First-principles data

- Os2La6Ca9Sr3 (P-6m2): r2SCAN density 3.64 g/cm³, cohesive energy 3.24 eV/atom